Simulation summary

SrCuTeF [P4/nmm], (101) surface, ending in Te over CuF, from the bulk band edges / r2SCAN / electron affinity 2.5 eV
In1 P1, pair made of a selenium dopant on a phosphorus site and a vacant indium site / r2SCAN (remark: Se_P–v_In(+1) can rearrange into a lower defect; Se_P–v_In can rearrange into a lower defect; v_In(0) can rearrange into a lower defect; the host may rearrange around v_In(0); v_In can rearrange into a lower defect) / Eb (Se_P• + Va_In× -> (Se_P–Va_In)•, isolated defects minus complex) 0.49 eV
GaAlTe3 [Cc], N on Te's site, site 4a at 0.36 0.42 0.62 / HSE06 / (−/0) CTL above the VBM 0.04 eV / (−/0) CTL below the CBM 1.36 eV
C10H16Cl4CuN2 [P1, triclinic] / r²SCAN+rVV10 / calculated band gap 1.2 eV